When a H_{i} center in Cu2MoSe4 in P-42m (in the growth environment that most promotes this defect) is calculated with r2SCAN+rVV10 with HSE06 band edges (remark: further charges may be stable), the E_form at the VBM (q = +1) is 0.89 eV and the E_form at the VBM (q = -1) is 3.09 eV. We ran r2SCAN+rVV10 with HSE06 band edges on a Se_{i} center in orthorhombic lithium indium diselenide (in the growth environment that most promotes this defect) and found that its E_form at the VBM (q = +2) is 0.51 eV, its E_form at the VBM (q = +1) is 0.80 eV, its E_form at the VBM (q = 0) is 1.36 eV and its E_form at the VBM (q = -2) is 6.17 eV.